DFT results

alpha-SnS [Pnma], (010) surface, 6.0 Å film
functional: DFT-PBE
surface formation energy: 0.39 J m-2

B11 TiCu(100) slab, 6.2 Å thick film
functional: DFT-r2SCAN
electron work function: 3.56 eV

PdNiB [Pmn21], (100) surface, 7.7 Å film
functional: DFT (LDA)
remark: doubtful: it includes the strain energy of another functional's geometry
surface formation energy: 2.49 J m-2

Ge5Si2C [P3m1]
functional: PET-OMAD-S (machine-learned potential)
mean atomic volume: 19.0 Å³/atom

Ga6As5N [P31m]
functional: PET-MAD-S 1.6 (machine-learned potential)
mean atomic volume: 20.4 Å³/atom

RbAu4In2 [I4/mcm]
functional: DFT-PBEsol
heat of formation: -0.25 eV per atom

CoNiSi(001) slab [Pnma], 10.5 Å thick film
functional: DFT-PBEsol
electron work function: 4.74 eV

NaIn [Fd-3m]
functional: DFT-PBE
density of states within about 0.2 eV of the Fermi energy: 0.266 states/eV per atom
mean Fermi velocity ⟨vF⟩: 7.378 10⁵ m/s